Calculated properties

Formula	Space group	Case	Method	Result
ZrNb2Cd	P42/mmc	-	PBEsol+DMFT	largest persistent d-electron local moment in the paramagnet 0.268 μ_B; maximum equal-time d-shell moment 1.793 μ_B; quasiparticle mass enhancement factor m*/mb 1.171
A15 Mo3Al	-	-	PBEsol+DMFT	largest persistent d-electron local moment in the paramagnet 0.073 μ_B; maximum equal-time d-shell moment 1.757 μ_B; quasiparticle mass enhancement factor m*/mb 1.105
gadolinium molybdenum oxide Gd2MoO2	I4/mmm, no. 139	-	PBEsol+DMFT	largest persistent d-electron local moment in the paramagnet 4.086 μ_B; maximum equal-time d-shell moment 4.198 μ_B
NbS2H	-	ultrathin sheet, parallel-stacked bilayer, S on top of S	PBEsol+DMFT	largest persistent d-electron local moment in the paramagnet 0.060 μ_B; maximum equal-time d-shell moment 1.647 μ_B